Computed values

According to DFT-r2SCAN, an O atom (of a hydroxyl; neighbours Ga at 1.89 Å (which has 4 O), Zn at 2.02 Å (4 O), Zn at 2.20 Å (5 O); H at 1.007 Å; 1.01 Å from the defect) at interstitial H (charge +1; as a hydroxyl; nearest metals Ga at 2.4 Å, Zn at 2.5 Å, Zn at 2.5 Å, Ga at 2.6 Å and Ga at 2.8 Å) in a-Ga-Zn-O (cation ratio Ga:Zn = 5:1) (remark: not checked against measurements; a learned potential made the glass; without the cell's charged background, about 0.2 eV higher per unit of positive charge; with the core hole its sign may differ) has an initial-state O 1s core-level shift (CLS) from the mean O binding energy in the defect-free film of 0.73 eV and an initial-state O 1s core-level binding energy shift relative to the same atom in the defect-free structure of 1.63 eV.

According to DFT-r2SCAN, an O atom (bonded to 2 In and 2 Zn; 2.75 Å from the defect) at an O vacancy holding one H (charge -1; as H on metal; the missing O was bonded to 2 In and 2 Zn; nearest metals Zn at 2.1 Å, Zn at 2.2 Å, In at 2.5 Å, In at 2.5 Å and In at 3.2 Å) in a-In-Zn-O (cation ratio In:Zn = 2:1) (remark: not checked against measurements; a learned potential made the glass; the structure isn't a minimum in HSE06; it may ionize in a larger cell; metals trap two of the electrons, and in HSE06 such forms are almost never as stable as charge +1; includes a lasting rearrangement of the glass; without the cell's charged background, about 0.2 eV higher per unit of positive charge; with the core hole its sign may differ) has an initial-state O 1s core-level shift (CLS) from the mean O binding energy in the defect-free film of 0.09 eV and an initial-state O 1s core-level binding energy shift relative to the same atom in the defect-free structure of 0.10 eV.

At the DFT-r2SCAN level, an O atom (neighbours Ga at 1.81 Å (which has 4 O), Ga at 1.87 Å (4 O), Ga at 1.95 Å (5 O); 3.78 Å from the defect) at an O vacancy holding one H (charge -1; as H on metal; the missing O was bonded to 2 Ga and 1 Zn; nearest metals Zn at 1.8 Å, Ga at 1.8 Å, Ga at 2.4 Å, Ga at 3.0 Å and Ga at 3.2 Å) in a-Ga-Zn-O (cation ratio Ga:Zn = 2:1) (remark: not checked against measurements; a learned potential made the glass; it may ionize in a larger cell; metals trap two of the electrons; without the cell's charged background, about 0.2 eV higher per unit of positive charge; with the core hole its sign may differ) shows an initial-state O 1s core-level shift (CLS) from the mean O binding energy in the defect-free film of 0.20 eV and an initial-state O 1s core-level binding energy shift relative to the same atom in the defect-free structure of -1.00 eV.

At the DFT-r2SCAN level, an O atom (bonded to 1 In and 2 Ga; 2.79 Å from the defect) at an O vacancy with one H 2.7 Å away (charge -1; as H on metal; the missing O was bonded to 1 In, 1 Ga and 1 Zn; the metals nearest to the vacant site are In at 1.3 Å, Ga at 1.6 Å, Zn at 2.7 Å, In at 3.1 Å and Ga at 3.4 Å) in amorphous InGaZnO₄ quenched at 270 K/ps (remark: not checked against measurements; a learned potential made the glass; metals trap two of the electrons, and in HSE06 such forms are almost never as stable as charge +1; without the cell's charged background, about 0.2 eV higher per unit of positive charge; with the core hole its sign may differ) shows an initial-state O 1s core-level shift (CLS) from the mean O binding energy in the defect-free film of 0.06 eV and an initial-state O 1s core-level binding energy shift relative to the same atom in the defect-free structure of 0.14 eV.

At the DFT-r2SCAN level, an O atom (bonded to 1 In and 2 Ga; 3.49 Å from the defect) at an O vacancy (charge 0; the missing O was bonded to 3 Ga; nearest metals Ga at 1.5 Å, Ga at 1.6 Å, Ga at 2.6 Å, Ga at 3.5 Å and Zn at 3.5 Å) in amorphous In-Ga-Zn oxide (In:Ga:Zn = 1:4:1) (remark: not checked against measurements; a learned potential made the glass; with the core hole its sign may differ) shows an initial-state O 1s core-level shift (CLS) from the mean O binding energy in the defect-free film of -0.20 eV and an initial-state O 1s core-level binding energy shift relative to the same atom in the defect-free structure of 0.22 eV.

At the DFT-r2SCAN level, an O atom (bonded to 3 In; 2.74 Å from the defect) at an O vacancy holding one H (charge +1; as H on metal; the missing O was bonded to 3 In; nearest metals In at 2.2 Å, In at 2.5 Å, In at 2.6 Å, In at 2.8 Å and Ga at 3.0 Å) in a-In-Ga-O (cation ratio In:Ga = 3:1) (remark: not checked against measurements; a learned potential made the glass; without the cell's charged background, about 0.2 eV higher per unit of positive charge; with the core hole its sign may differ) shows an initial-state O 1s core-level shift (CLS) from the mean O binding energy in the defect-free film of -0.06 eV and an initial-state O 1s core-level binding energy shift relative to the same atom in the defect-free structure of 0.23 eV.

According to DFT-r2SCAN, an O atom (bonded to 4 Zn; 2.99 Å from the defect) at an O vacancy holding one H (charge +1; as H on metal; the missing O was bonded to 2 In and 2 Zn; nearest metals Zn at 2.0 Å, In at 2.1 Å, Zn at 2.1 Å, In at 2.5 Å and Zn at 2.9 Å) in a-In-Zn-O (cation ratio In:Zn = 1:2) (remark: not checked against measurements; a learned potential made the glass; without the cell's charged background, about 0.2 eV higher per unit of positive charge; with the core hole its sign may differ) has an initial-state O 1s core-level shift (CLS) from the mean O binding energy in the defect-free film of -0.18 eV and an initial-state O 1s core-level binding energy shift relative to the same atom in the defect-free structure of 0.11 eV.

At the DFT-r2SCAN level, an O atom (bonded to 2 In and 1 Ga; 3.01 Å from the defect) at an O vacancy (charge +2; the missing O was bonded to 2 In and 1 Ga; nearest metals In at 1.6 Å, Ga at 2.6 Å, In at 2.6 Å, Ga at 3.1 Å and Ga at 3.6 Å) in a-In-Ga-O (cation ratio In:Ga = 1:2) (remark: not checked against measurements; a learned potential made the glass; includes a lasting rearrangement of the glass; without the cell's charged background, about 0.2 eV higher per unit of positive charge; with the core hole its sign may differ) shows an initial-state O 1s core-level shift (CLS) from the mean O binding energy in the defect-free film of 0.24 eV and an initial-state O 1s core-level binding energy shift relative to the same atom in the defect-free structure of 0.17 eV.